Calculated properties

Q: What does r2SCAN give for AuNb$_2$Rh (No. 123)?
A: The small-sphere absorption in water over the 400–700 nm range is 13 μm²/μm³ and the small-sphere absorption in water over the 700–1350 nm range is 3.6 μm²/μm³.

Task: estimate the r2SCAN+SOC result for Tl3Ba2PaO6 (C2/m).
Answer: spin-orbit-induced spin splitting in the valence band 0.00 meV, VB spin-splitting coefficient α 0.00 eV Å, CB spin splitting 0.00 meV and conduction band spin splitting parameter α$_c$ 0.00 eV Å